When an O atom (bonded to 2 In and 1 Ga; 2.76 Å from the defect) at an O vacancy holding one H (charge -1; as H on metal; the missing O was bonded to 2 In, 1 Ga and 1 Zn; nearest metals In at 1.9 Å, Ga at 1.9 Å, Zn at 2.0 Å, In at 2.7 Å and Ga at 3.6 Å) in InGaZnO₄ quenched into the amorphous state at 270 K ps⁻¹ is calculated with HSE06 on r2SCAN geometries (remark: such values missed their lab check; a learned potential made the glass; it may ionize in a larger cell; metals trap two of the electrons, and in HSE06 such forms are almost never as stable as charge +1), the quadrupole coupling C_Q of ¹⁷O is 6.76 MHz.